crystal	symmetry	theory	calculated band gap [eV]
Ce3AlVS7	P63	HSE06	2.52